Simulation summary

| Crystal | Space group | Case | Theory | Mean distance to the nearest neighbour [Å] | Mean distance from the Al site to its 5 nearest neighbours [Å] |
|---|---|---|---|---|---|
| yttrium monoaluminate (YAlO<sub>3</sub>) | P6<sub>3</sub>/mmc | lattice fixed to that of YScO<sub>3</sub> | DFT (PBE) | 2.056 | 2.020 |